formula; space group; system; functional; remark; result
Ge4Si5Sn3; No. 6; P_Ge (next to 2 Ge and 2 Si), 1 in every 8 substituted; DFT (PBEsol); -; DOS within ~0.4 eV of EF 0.151 states/eV per atom
GaSn3Sr2Zn4; No. 115; neutral Va_Zn (site 3 of 3), 30-atom host supercell, chemical potentials taken from the elemental phases; TM; doubtful: it includes the strain energy of another functional's geometry; defect formation enthalpy ΔHf 0.53 eV
AlIn4P2Sb3; No. 1; neutral Va_P (next to 4 In), 30-atom host supercell, chemical potentials taken from the elemental phases; MACE-MPA-0 (machine-learned potential); -; defect formation enthalpy ΔHf 1.46 eV
orthorhombic Pt3Si(0 0 1) slab; -; 8.3-Å-thick slab; DFT (PBEsol); -; WF 5.08 eV
Pt9Sc2Y; No. 123; neutral Va_Pt (site 4 of 4), 24 atoms per supercell; TM; -; DOS within ~0.4 eV of EF 0.617 states/eV per atom
HfNb2Ga3; P2/m; -; DFT (PBEsol); -; average volume per atom 16.5 Å^3/atom
K2Sc2As2O; I4/mmm; Ba substituting for K, 1 in 10; hybrid DFT (HSE06); doubtful: it includes the strain energy of another functional's geometry; energy of substitution -1.01 eV
Al8Co4Sc; No. 71; Pb_Al (next to 5 Al, 4 Co and 1 Sc), 1 in every 16 substituted; AM05; -; DOS within ~0.4 eV of EF 0.701 states/eV per atom
Al2Ge2O8Sr; No. 147; S_O (2-fold site), 1 in every 24 substituted; DFT (PBEsol); -; energy of substitution 3.57 eV
S3Se5Zn8; No. 160; Cl_S (site 2 of 3), 1 in every 9 substituted; DFT (r2SCAN); -; "lattice constant a 3.960 angstrom; c-axis lattice parameter 77.30 angstrom; mean distance between the dopant and its 4 nearest neighbours 2.599 angstrom; per-atom volume change ΔV/V0 1.661 %"
Cd2Cs2Po2S; No. 12; neutral Cd_i, 28-atom host supercell, chemical potentials taken from the elemental phases; SCAN+rVV10; doubtful: it includes the strain energy of another functional's geometry; defect formation enthalpy ΔHf 1.35 eV
In2MnHf2S6; C2/m; -; DFT (PBEsol); -; net magnetization 0.45 μ_B/atom
AsBaO6V(11-20) slab; No. 149; 5.0-Å-thick slab; DFT (r2SCAN); -; surface energy 0.22 J/m^2
HfO6V2(1 1 0) slab; No. 12; 6.5-Å-thick slab; hybrid DFT (HSE06); -; "mean NN distance 1.765 angstrom; slab thickness between the outermost nuclei 5.981 angstrom; minimum atomic pair distance r_min 1.677 angstrom"
BaDy2NiO5; No. 71; -; SOGGA; -; "DOS within ~0.2 eV of EF 1.509 states/eV per atom; spin polarisation of the electronic states near the Fermi level -94.04 %; maximum site-projected spin moment 4.800 Bohr magnetons"
Al6RuSi2; No. 157; neutral Al_Si, 27-atom host supercell, chemical potentials taken from the elemental phases; MACE-MPA-0 (machine-learned potential); -; defect formation enthalpy ΔHf 0.29 eV
Cu3Sn; No. 194; W_Cu, 1 in every 18 substituted; MS-B86bl; -; DOS within ~0.4 eV of EF 0.354 states/eV per atom
Mo5TaW4(1 0 1) slab; No. 123; 9.3-Å-thick slab; DFT (PBEsol); -; WF 4.02 eV
Al2Mo3W3(10-10) slab; No. 155; 6.0-Å-thick slab; hybrid DFT (HSE06); doubtful: it includes the strain energy of another functional's geometry; surface energy 3.29 J/m^2
CuScSrTe3; No. 11; neutral Va_Sr, 24 atoms per supercell; DFT (r2SCAN); -; "average displacement of first-nearest-neighbor atoms away from the defect site -0.009 angstrom; maximum host-atom displacement 0.102 angstrom"
Ga3PtRu2; -; (010) slab, ~13 Å thick ({110} of the parent cubic lattice); hybrid DFT (HSE06); doubtful; DOS within ~0.2 eV of EF 0.239 states/eV per atom
As8Cd4Ge3Sn; No. 5; -; PET-MAD-S 1.6 (machine-learned potential); -; average volume per atom 26.0 Å^3/atom
SnGeO3; P21/c; sheet, 1 layer; hybrid DFT (HSE06); -; E_vac − E_VBM 6.47 eV
SbScSe(1 1 0) slab; No. 129; 13.4-Å-thick slab; PET-OMat-S (machine-learned potential); -; surface energy 0.38 J/m^2
Fe2BiSbO8; Immm; -; PET-OMat-S (machine-learned potential); not the ground state; bulk modulus B0 162 GPa
GeTe2; No. 82; Al_Ge, 1 in every 10 substituted; DFT (r2SCAN); doubtful: it includes the strain energy of another functional's geometry; energy of substitution -0.81 eV
Ge2PTi3Zr3; No. 189; Nb_Ti, 1 in every 9 substituted; DFT (PBEsol); -; DOS within ~0.4 eV of EF 0.520 states/eV per atom
Fr3OI; P63/mmc; (10-10) surface, 21.1 Å film; TM; doubtful: it includes the strain energy of another functional's geometry; surface energy 0.12 J/m^2
Se3Sn2; No. 9; neutral H_i, supercell of 30 atoms, under selenium-rich conditions; SCAN+rVV10; doubtful: it includes the strain energy of another functional's geometry; defect formation enthalpy ΔHf 0.79 eV
CdCu4Yb; No. 216; neutral Cu_Cd, 24 atoms per supercell; DFT (PBEsol); -; DOS within ~0.4 eV of EF 0.473 states/eV per atom
PdSe4Sn; No. 12; ultrathin sheet, 1 ML; HSE06+BSE; -; EB of the lowest-lying direct exciton 0.492 eV
Ba3CuIn(0 1 0) slab; No. 12; 8.6-Å-thick slab; hybrid DFT (HSE06); -; computed VBM–CBM gap 0.00 eV